Calculated properties

Calculations on the $\mathrm{Hf_{Cu}}$ defect in hexagonal Cu$_{3}$Sn (space group P6$_{3}$/mmc) (1 in 18) with GGA-PBEsol (remark: doubtful) yield a substitution energy of 0.35 eV. With PBEsol+DMFT, we obtain for the $\mathrm{C_{S}}$ defect in 1T-VS$_{2}$ (space group P-3m1) (1 in 18) a largest lasting moment of a d shell in the paramagnet of 0.537 μB and a largest instantaneous moment of a d shell of 1.840 μB. Calculations on a (100)-cut slab of HfRhSi (about 13 Å thick, with Zr for the outermost Hf) with HSE06 yield a work function of 2.58 eV. With GGA-PBEsol, we obtain for orthorhombic Ti$_{4}$W$_{4}$Co$_{4}$Ni$_{3}$Pt (space group Immm) a formation energy of -0.17 eV per atom. Calculations on the $\mathrm{O_{N}}$ defect in rhombohedral Cr$_{3}$PtN (space group R-3m) (1 in 7) with r²SCAN (remark: doubtful) yield a change in volume per atom of 9.338 %. Calculations on the (11-20) surface plane of trigonal PbCdSnS$_{3}$ (space group P3m1) (4.0 Å film) with PBEsol+D3 yield an ionization energy of 4.99 eV. Calculations on the (001) surface of Ti2ZnN (space group Cmcm) (8.3 Å film) with LDA yield a surface energy of 2.32 J/m². Calculations on orthorhombic CaNiGa$_{4}$ (space group Pmma) with GGA-PBEsol yield a lowest optical phonon at the zone centre (negative if imaginary) of 61.32 cm⁻¹.